Task: estimate the r²SCAN+rVV10 result for amorphous Ga0.54Ge0.26W0.2O1.93 (remark: a learned potential made the glass).
Answer: density 4.953 g/cm3, Young's modulus 59.8 GPa, cation coordination number (mean) 4.55, mean bond length 1.845 Å and formation energy per atom -1.95 eV per atom